Calculated properties

Formula  Space group  Theory  Result
Al2Cu3Ca  Cmmm, No. 65  DFT (r2SCAN)  interband ε_2 at 3 eV 9.6; interband ε_2 at 5 eV 6.1
Ga5RhSc2  I4/mmm, No. 139  DFT (r2SCAN)  interband ε_2 at 0.5 eV 87; interband ε_2 at 0.75 eV 61; interband ε_2 at 1 eV 39; interband ε_2 at 1.25 eV 28; interband ε_2 at 1.5 eV 26; interband ε_2 at 2 eV 23
Hf2ZrIr2In3  Amm2  DFT (r2SCAN)  interband ε_2 at 3 eV 15; interband ε_2 at 5 eV 13
Cu5IrY6  Cmmm, No. 65  DFT (r2SCAN)  interband ε_2 at 3 eV 7.7; interband ε_2 at 5 eV 10
ThCoSi3  I4mm  DFT (r2SCAN)  interband ε_2 at 0.5 eV 34; interband ε_2 at 0.75 eV 42; interband ε_2 at 1 eV 25; interband ε_2 at 1.25 eV 26; interband ε_2 at 1.5 eV 26; interband ε_2 at 2 eV 27
RhNi3Y4  Pmm2, No. 25  DFT (r2SCAN)  interband ε_2 at 3 eV 12; interband ε_2 at 5 eV 5.2
Ti3C2 MXene  P6_3/mmc, No. 194  DFT (r2SCAN)  interband ε_2 at 3 eV 13; interband ε_2 at 5 eV 10
SrCuAu11  C2/m  DFT (r2SCAN)  interband ε_2 at 0.5 eV 90; interband ε_2 at 0.75 eV 55; interband ε_2 at 1 eV 38; interband ε_2 at 1.25 eV 28; interband ε_2 at 1.5 eV 18; interband ε_2 at 2 eV 9.5
ordered Hf0.25Zr0.75  P6_3/mmc, No. 194  DFT (r2SCAN)  interband ε_2 at 0.5 eV 29; interband ε_2 at 0.75 eV 54; interband ε_2 at 1 eV 42; interband ε_2 at 1.25 eV 37; interband ε_2 at 1.5 eV 35; interband ε_2 at 2 eV 29
Al4PtPd3Ca2  P-4m2, No. 115  DFT (r2SCAN)  interband ε_2 at 0.5 eV 124; interband ε_2 at 0.75 eV 62; interband ε_2 at 1 eV 42; interband ε_2 at 1.25 eV 23; interband ε_2 at 1.5 eV 17; interband ε_2 at 2 eV 8.5
Zn2Ag4Zr3  Cccm, No. 66  DFT (r2SCAN)  interband ε_2 at 0.5 eV 27; interband ε_2 at 0.75 eV 32; interband ε_2 at 1 eV 38; interband ε_2 at 1.25 eV 42; interband ε_2 at 1.5 eV 48; interband ε_2 at 2 eV 33
Al6ZrSc5  Immm, No. 71  DFT (r2SCAN)  interband ε_2 at 3 eV 13; interband ε_2 at 5 eV 5.0
Mo8W3Ta  Immm, No. 71  DFT (r2SCAN)  interband ε_2 at 0.5 eV 33; interband ε_2 at 0.75 eV 24; interband ε_2 at 1 eV 23; interband ε_2 at 1.25 eV 24; interband ε_2 at 1.5 eV 29; interband ε_2 at 2 eV 26
Zn2AuMg3  Cmmm, No. 65  DFT (r2SCAN)  interband ε_2 at 0.5 eV 76; interband ε_2 at 0.75 eV 54; interband ε_2 at 1 eV 63; interband ε_2 at 1.25 eV 55; interband ε_2 at 1.5 eV 29; interband ε_2 at 2 eV 9.9
Cu11Sr3  Immm, No. 71  DFT (r2SCAN)  interband ε_2 at 0.5 eV 61; interband ε_2 at 0.75 eV 50; interband ε_2 at 1 eV 38; interband ε_2 at 1.25 eV 22; interband ε_2 at 1.5 eV 14; interband ε_2 at 2 eV 11
Hf4AuC2N  R-3m  DFT (r2SCAN)  interband ε_2 at 0.5 eV 29; interband ε_2 at 0.75 eV 34; interband ε_2 at 1 eV 29; interband ε_2 at 1.25 eV 30; interband ε_2 at 1.5 eV 23; interband ε_2 at 2 eV 8.7
TaTiMg2N4  P2/m, No. 10  DFT (r2SCAN)  interband ε_2 at 3 eV 10; interband ε_2 at 5 eV 4.2
SrPt2GeSb  P21/m  DFT (r2SCAN)  interband ε_2 at 0.5 eV 55; interband ε_2 at 0.75 eV 41; interband ε_2 at 1 eV 31; interband ε_2 at 1.25 eV 23; interband ε_2 at 1.5 eV 20; interband ε_2 at 2 eV 11
AuIr4Nb5  P4/mmm, No. 123  DFT (r2SCAN)  interband ε_2 at 3 eV 22; interband ε_2 at 5 eV 13
CaLaIrPd  F-43m  DFT (r2SCAN)  interband ε_2 at 3 eV 10; interband ε_2 at 5 eV 7.6
MgPdZnGa2  P21/m  DFT (r2SCAN)  interband ε_2 at 0.5 eV 38; interband ε_2 at 0.75 eV 30; interband ε_2 at 1 eV 28; interband ε_2 at 1.25 eV 30; interband ε_2 at 1.5 eV 38; interband ε_2 at 2 eV 31
PdAu2Te6  P-31m  r2SCAN+rVV10  interband ε_2 at 0.5 eV 134; interband ε_2 at 0.75 eV 63; interband ε_2 at 1 eV 63; interband ε_2 at 1.25 eV 50; interband ε_2 at 1.5 eV 32; interband ε_2 at 2 eV 13
CuAcO3  Pm-3m, No. 221  DFT (r2SCAN)  interband ε_2 at 3 eV 3.5; interband ε_2 at 5 eV 0.83
InZnAg6  R-3, No. 148  DFT (r2SCAN)  interband ε_2 at 3 eV 4.1; interband ε_2 at 5 eV 3.0
CuTiZr2  P4/mmm, No. 123  DFT (r2SCAN)  interband ε_2 at 0.5 eV 71; interband ε_2 at 0.75 eV 50; interband ε_2 at 1 eV 53; interband ε_2 at 1.25 eV 52; interband ε_2 at 1.5 eV 46; interband ε_2 at 2 eV 20
AlTi2Hf  Cmcm, No. 63  DFT (r2SCAN)  interband ε_2 at 3 eV 16; interband ε_2 at 5 eV 7.4
Co4MnTi5  P4/mmm, No. 123  DFT (r2SCAN)  interband ε_2 at 3 eV 28; interband ε_2 at 5 eV 9.6
CuPt4La2Ge3  P-4m2, No. 115  DFT (r2SCAN)  interband ε_2 at 3 eV 10; interband ε_2 at 5 eV 8.2
Co2SrSb2  I4/mmm, No. 139  DFT (r2SCAN)  interband ε_2 at 3 eV 7.6; interband ε_2 at 5 eV 7.3
CuCoTiHf  F-43m, No. 216  DFT (r2SCAN)  interband ε_2 at 0.5 eV 59; interband ε_2 at 0.75 eV 56; interband ε_2 at 1 eV 33; interband ε_2 at 1.25 eV 28; interband ε_2 at 1.5 eV 18; interband ε_2 at 2 eV 13
ordered Mg0.5Zn2.5Ga4  I-4, No. 82  DFT (r2SCAN)  interband ε_2 at 0.5 eV 99; interband ε_2 at 0.75 eV 120; interband ε_2 at 1 eV 104; interband ε_2 at 1.25 eV 89; interband ε_2 at 1.5 eV 77; interband ε_2 at 2 eV 47
ordered Ni3Sn0.5Si0.5  P4/mmm, No. 123  DFT (r2SCAN)  interband ε_2 at 0.5 eV 37; interband ε_2 at 0.75 eV 66; interband ε_2 at 1 eV 86; interband ε_2 at 1.25 eV 63; interband ε_2 at 1.5 eV 48; interband ε_2 at 2 eV 24